We ran RPBE on a Si dangling bond (backed by two Si and one O) near the interface of HfSiO4 on Si(001) (0.7 Å into the Si from interface 1, the upper (001) face of Si against HfSiO4, total charge 0, reaction: Si• + H2 → Si-H + H) (remark: one path at one site in one model; the released atom ends up bonded, not free; the same calculation in HSE06 missed its lab check) and found that its relative energy of the initial state (zero: separated neutral dangling bond and H₂ gas molecule) is 0.43 eV, its transition-state energy relative to the isolated neutral dangling bond and gas-phase H₂ is 0.96 eV and its ΔE(∞), reactants and products each at infinite separation is 1.24 eV. When tungsten at the symmetric [1̄11] tilt boundary Σ13 (431) of bcc molybdenum (substituting for Mo, 3.95 solute atoms per nm²) is calculated with PBEsol + Landauer transport (remark: the same calculation in r2SCAN missed its lab check on pure metals' clean boundaries; the solute hardly binds there; the solute's site lies off the boundary plane; may not be converged), the ΔRA relative to the clean boundary is 0.009 fΩ m², the RA is 0.779 fΩ m², the R̄ is 48.8 % and the area-normalized Landauer conductance is 0.6265 ×10¹⁵ S/m². When a substrate-free layer, 1.07 nm thick, parallel to the (111) plane of NiAl (nickel monoaluminide) [Pm3̄m] (13 atomic layers, both faces Al-terminated, with 7.1 O atoms/nm² adsorbed in an ordered layer on the top face, 300 K, current along [10-1]) is calculated with r2SCAN meta-GGA (remark: not checked against measurements), the ballistic Landauer conductance per unit width at μ − EF = -0.2 eV is 7.75 G₀/nm, the ballistic Landauer conductance per unit width at μ − EF = -0.1 eV is 8.34 G₀/nm, the ballistic Landauer conductance per unit width at μ − EF = +0.1 eV is 7.17 G₀/nm and the ballistic Landauer conductance per unit width at μ − EF = +0.2 eV is 7.46 G₀/nm. When the band of the bend of OH bonded to two Al (the highest in wavenumber of 3 such; 4 modes per cell) at the reacting site after the step O-H* + MoF6 → O-MoF5* + HF on hydroxylated α-Al2O3(0001), with 15.3 bridging OH per nm² (1.4 nm² cell) is calculated with rev-vdW-DF2 (remark: not checked against measurements; the product may have lower forms), the infrared intensity per cell for polarization perpendicular to the surface is 34 km/mol.